DFT results

r2SCAN+rVV10 predicts that the reaction SiH3CH3(g) + H* → SiH2CH3* + H2(g) (exchange with a surface group; the two bonds swap partners) at a surface Ge atom on hydrogen-covered germanium (111) surface (1.25 nm² supercell) has a R(Si-Ge) in the transition-state geometry, new bond of 2.93 Å, a d(H–H) at the TS (bond formed) of 0.93 Å, a R(Si-H) in the transition-state geometry, bond broken of 1.73 Å, a R(Ge-H) in the transition-state geometry, bond broken of 2.08 Å and a minimum possible magnitude of the imaginary frequency at the saddle point of 991 cm^-1.